DFT results

The reaction Y-O + H2 → Y-H + H-O of one molecule with one Y-O bond in amorphous Y2O3 (at one 2.29 Å bond picked for a low transition state, with the attacked Y bonded to 6 O, and the leaving O to 3 Y at angles of 104° and 151° to the bond) was studied in r2SCAN+rVV10 (remark: a learned potential made the glass; the attacked bond doesn't fully break), where its zero-point energy correction to the transition-state energy relative to the free gas and the empty glass equals 0.13 eV.